First-principles data

C14 SrMg2 was studied in DFT-PBEsol, where its bulk modulus K equals 27 GPa.
Within EAM (force field), TiMo3 [Cmmm] is found to have a bulk modulus K of 209 GPa.
Within PET-OMat-S (machine-learned potential), Nb2Mo3 [R-3m, #166] is found to have a bulk modulus K of 221 GPa.
Within PET-OMAD-S (machine-learned potential), Ru2IrNi [P-6m2, #187] is found to have a bulk modulus K of 303 GPa.
Within DFT-PBEsol, MoAl2 [P6/mmm, #191] is found to have a bulk modulus K of 163 GPa.
Within DFT-PBEsol, zinc-blende BP [F-43m] (-1.2% uniaxial strain along [111]) is found to have a bulk modulus K of 176 GPa. Measurements on unstrained BP (F-43m) find a bulk modulus of 172 GPa.
Within DFT-PBE, TiMoN2 [Imm2, #44] is found to have a bulk modulus K of 314 GPa.
Within EAM (force field), CoCu2Al [P4/mmm, #123] (remark: doubtful: it relaxed to a cell whose proportions differ from the given one's by over 8%) is found to have a bulk modulus K of 86 GPa.